DFT results

compound	case	method	remark	result
clean W(110) surface	reaction Hf(NMe2)4 → C8H23HfN4* + H* (by C-H scission; Hf(NMe2)4 = tetrakis(dimethylamido)hafnium) at a full inhibitor layer of 1-hexyne (bound by BuCCH → C6H9* + ½ H2; 5.4 per nm²), lateral cell area: 1.48 nm²	r²SCAN+rVV10	not checked against measurements; from a constrained structure, not a true saddle	transition-state energy (relative to the separated reactants) 4.02 eV; activation barrier (from the adsorbed state) 4.69 eV; shift of the transition-state energy by the inhibitor (inhibited less uninhibited surface, each at its best site) 7.64 eV
a-SiO₂ slab with 4.1 surface OH per nm²	reaction O-H* + MoCl5 → O-MoCl4* + HCl at a full inhibitor layer of trimethoxy(propyl)silane (bound by Si(nPr)(OMe)3 + H* → SiC5H13O2* + CH4O; 2.8 per nm²), lateral cell area: 1.45 nm²	HSE06-D3(BJ)//r²SCAN+rVV10	not checked against measurements; a higher saddle may lie on the way; one patch of a glass that a learned potential made; the slab has a lower form	transition-state energy (relative to the separated reactants) 2.54 eV; activation barrier (from the adsorbed state) 3.16 eV; shift of the transition-state energy by the inhibitor (inhibited less uninhibited surface, each at its best site) 3.05 eV
bare TiN(100) slab	reaction Ru(EtCp)2 → Ru(EtCp)* + EtCp* (Ru(EtCp)2 = bis(ethylcyclopentadienyl)ruthenium), lateral cell area: 1.16 nm²	RPBE//r²SCAN+rVV10	r2SCAN+rVV10 missed its lab check on barriers; a structure isn't fully relaxed	transition-state energy (relative to the separated reactants) 3.02 eV
a-Al₂O₃ slab with 7.2 surface OH per nm²	reaction Mo(CO)6 → Mo(CO)5* + CO at a full inhibitor layer of HCOOH (bound by HCOOH + OH* → CHO2* + H2O; 4.5 per nm²), lateral cell area: 1.11 nm²	ωB97M-V//r²SCAN+rVV10	not checked against measurements; from a constrained structure, not a true saddle; one patch of a glass that a learned potential made; the slab has a lower form	transition-state energy (relative to the separated reactants) 1.63 eV; activation barrier (from the adsorbed state) 2.27 eV
bare Ru(0001)	reaction [C6H17N2Si]* + RuCp2 → C5H5* + [C6H17N2Si]Ru(C5H5)* (RuCp2 = bis(cyclopentadienyl)ruthenium) at a full inhibitor layer of bis(dimethylamino)dimethylsilane (bound by SiMe2(NMe2)2 → SiC6H17N2* + ½ H2; 1.9 per nm²), 1.57 nm² cell	optB88-vdW//r²SCAN+rVV10	not checked against measurements; an unconfirmed saddle	transition-state energy (relative to the separated reactants) 1.57 eV; activation barrier (from the adsorbed state) 2.45 eV
bare Cu(111)	reaction [C2H5O]* + HfCp(NMe2)3 → NMe2* + [C2H5O]Hf(C5H5)(NMe2)2 (HfCp(NMe2)3 = (cyclopentadienyl)tris(dimethylamido)hafnium) at a full inhibitor layer of ethanol (bound by EtOH → C2H5O* + ½ H2; 4.7 per nm²), 1.48 nm² cell	rev-vdW-DF2//r²SCAN+rVV10	not checked against measurements; an unconfirmed saddle	transition-state energy (relative to the separated reactants) 0.80 eV; activation barrier (from the adsorbed state) 1.22 eV
amorphous HfO2 with 6.7 OH per nm²	reaction [C6H5S]* + HfCp(NMe2)3 → NMe2* + [C6H5S]Hf(C5H5)(NMe2)2 (HfCp(NMe2)3 = (cyclopentadienyl)tris(dimethylamido)hafnium) at a full inhibitor layer of benzenethiol (bound by PhSH + OH* → C6H5S* + H2O; 4.2 per nm²), 1.19 nm² cell	optB88-vdW//r²SCAN+rVV10	not checked against measurements; a higher saddle may lie on the way; from a constrained structure, not a true saddle; one patch of a glass that a learned potential made	transition-state energy (relative to the separated reactants) 2.49 eV; activation barrier (from the adsorbed state) 3.54 eV
NH₂/NH-terminated amorphous Si₃N₄ (4.3 NH₂/nm², 4.3 NH/nm²)	reaction [C2H3O2]* + HfI4 → I* + [C2H3O2]HfI3 at a full inhibitor layer of acetic acid (bound by AcOH + NH2* → C2H3O2* + NH3; 4.3 per nm²), less one molecule per cell,, lateral cell area: 1.16 nm²	optB88-vdW//r²SCAN+rVV10	not checked against measurements; its edge-sharing tetrahedra may be unusually reactive; one patch of a glass that a learned potential made; the slab has a lower form	transition-state energy (relative to the separated reactants) 0.61 eV; activation barrier (from the adsorbed state) 2.38 eV; reaction energy (from the separated reactants to the adsorbed products) -0.90 eV; reaction energy (from the separated reactants to the separated products) 0.17 eV
bare TiSi₂ (C54) (001)	reaction MoO2Cl2 → MoO2Cl* + Cl* at a full inhibitor layer of 3-hexyne (bound by hexyne → C6H9* + H*; 2.6 per nm²), less one molecule per cell,, lateral cell area: 1.57 nm²	r²SCAN+rVV10	not checked against measurements; the slab has a lower form	transition-state energy (relative to the separated reactants) -3.36 eV; activation barrier (from the adsorbed state) 1.36 eV; reaction energy (from the separated reactants to the adsorbed products) -3.64 eV
amorphous TiO2 with 4.1 OH per nm²	reaction O-[C3H9Si]* + HfCl4 → O-HfCl3* + [C3H9Si]Cl at a full inhibitor layer of (dimethylamino)trimethylsilane (bound by SiMe3(NMe2) + H* → SiC3H9* + C2H7N; 3.4 per nm²), less one molecule per cell,, 1.46 nm² cell	HSE06-D3(BJ)//r²SCAN+rVV10	not checked against measurements; one patch of a glass that a learned potential made	transition-state energy (relative to the separated reactants) -0.16 eV; activation barrier (from the adsorbed state) 1.77 eV; reaction energy (from the separated reactants to the adsorbed products) -1.08 eV; reaction energy (from the separated reactants to the separated products) 0.04 eV
a-Ta₂O₅ slab with 4.7 surface OH per nm²	reaction O-H* + HfI4 → O-HfI3* + HI, lateral cell area: 1.27 nm²	r²SCAN+rVV10	this method missed its lab check on barriers; one patch of a glass that a learned potential made; the slab has a lower form	transition-state energy (relative to the separated reactants) -1.79 eV
bare Mo(110)	reaction GaMe3 → C3H8Ga* + H* (by C-H scission; GaMe3 = trimethylgallium) at a full inhibitor layer of butanethiol (bound by BuSH → C4H9S* + ½ H2; 5.9 per nm²), less one molecule per cell,, 1.54 nm² cell	rev-vdW-DF2//r²SCAN+rVV10	not checked against measurements; the top may be a constrained point on the way into the layer	transition-state energy (relative to the separated reactants) 0.70 eV; shift of the transition-state energy by the inhibitor (inhibited less uninhibited surface, each at its best site) 1.89 eV